{"compound": "TbPO4", "space_group": "I41/amd", "method": "PBE", "ω_max(Γ) with LO-TO splitting [cm^-1]": 1133}